First-principles data

a-InGaZnO (In:Ga:Zn = 1:1:2), O atom (neighbours Ga at 1.83 Å (which has 4 O), Zn at 1.92 Å (4 O), Zn at 1.92 Å (4 O); 3.45 Å from the defect) at an O vacancy (charge +2; the missing O was bonded to 4 Zn; nearest metals Zn at 2.2 Å, Zn at 2.5 Å, Zn at 2.6 Å, Ga at 3.3 Å and Ga at 3.6 Å)
functional: HSE06 on r²SCAN geometries
remark: such values missed their lab check; a learned potential made the glass
electric quadrupole coupling constant C_Q of the O-17 nucleus: 4.50 MHz
asymmetry parameter η of the electric field gradient tensor: 0.37

initially bare rutile SnO2(110), after adsorbing 9.3 H per nm², reaction 1/2 H2(g) → H(surface), 1.29 nm² cell
functional: RPBE//r²SCAN+rVV10
remark: not checked against measurements; a rebuilt layer, which a real surface needn't reach; sensitive to the slab's thickness
mean energy change of the reaction on going from zero to this coverage: -0.59 eV
mean ΔE_rxn from 6.2 nm⁻² up to this coverage: -0.30 eV